| formula | symmetry | functional | result |
|---|---|---|---|
| La2RhPdZn | No. 11 | r2SCAN meta-GGA | orbital-resolved DOS at E_F for La 5d (eV⁻¹ per La atom) 0.76; orbital-resolved DOS at E_F for La 4f (eV⁻¹ per La atom) 0.083; orbital-resolved DOS at E_F for Rh 4d (eV⁻¹ per Rh atom) 0.30; orbital-resolved DOS at E_F for Pd 4d (eV⁻¹ per Pd atom) 0.11; orbital-resolved DOS at E_F for Zn 3d (eV⁻¹ per Zn atom) 0.007 |
| LaPd2Au2Zn | Cmmm | r2SCAN meta-GGA | orbital-resolved DOS at E_F for La 5d (eV⁻¹ per La atom) 0.77; orbital-resolved DOS at E_F for La 4f (eV⁻¹ per La atom) 0.081; orbital-resolved DOS at E_F for Pd 4d (eV⁻¹ per Pd atom) 0.21; orbital-resolved DOS at E_F for Au 5d (eV⁻¹ per Au atom) 0.070; orbital-resolved DOS at E_F for Zn 3d (eV⁻¹ per Zn atom) 0.011 |
| Ca8In2Si | No. 71 | r2SCAN meta-GGA | orbital-resolved DOS at E_F for Ca 3d (eV⁻¹ per Ca atom) 0.29; orbital-resolved DOS at E_F for In 5s (eV⁻¹ per In atom) 0.005; orbital-resolved DOS at E_F for In 5p (eV⁻¹ per In atom) 0.093; orbital-resolved DOS at E_F for Si 3p (eV⁻¹ per Si atom) 0.079 |
| VMoPt6 | No. 12 | r2SCAN meta-GGA | orbital-resolved DOS at E_F for V 3d (eV⁻¹ per V atom) 0.89; orbital-resolved DOS at E_F for Mo 4d (eV⁻¹ per Mo atom) 0.87; orbital-resolved DOS at E_F for Pt 5d (eV⁻¹ per Pt atom) 0.35 |